DFT results

formula; case; functional; remark; result
the reaction Al(CH3)3* → Al(CH3)2* + CH3* on Al-terminated Al3Ti(110) precovered with 3.6 CH3CH(CH3)O per nm²; 1.4 nm² cell; rev-vdW-DF2; "the saddle has no imaginary mode on a rigid slab; the layer rearranges into a higher form than its reference, and a lower one may exist"; "r(Al···C) of the scissile bond in the transition structure 2.10 angstrom; net charge on the adsorbate at the saddle point (Bader partitioning) -0.41 e; ZPE(TS) − ZPE(reactant state) 0.04 eV"
the reaction AlH(CH2CHCH2)* → AlH* + CH2CHCH2* on Al-terminated Ni2Al3(10-11); -; rev-vdW-DF2; "the saddle has no imaginary mode on a rigid slab; the barrier may be too low, as DFT didn't follow the whole path; the barrier may be far too high, as the path may not begin at the reactant's lowest pose"; "r(Al···C) of the scissile bond in the transition structure 2.85 angstrom; net charge on the adsorbate at the saddle point (Bader partitioning) -1.04 e; ZPE(TS) − ZPE(reactant state) 0.01 eV"
Al(CH3)2Cl* → Al(CH3)Cl* + CH3* on the Al/Ir-terminated IrAl(110) surface with 3.9 preadsorbed Al atoms/nm²; 1.02 nm² cell; rev-vdW-DF2; "the saddle is mainly another motion than the bond's breaking; further bonds break past the saddle"; "r(Al···C) of the scissile bond in the transition structure 2.06 angstrom; magnitude of the imaginary vibrational wavenumber at the saddle point, slab kept rigid 106 cm-1; net charge on the adsorbate at the saddle point (Bader partitioning) -0.88 e; ZPE(TS) − ZPE(reactant state) -0.02 eV"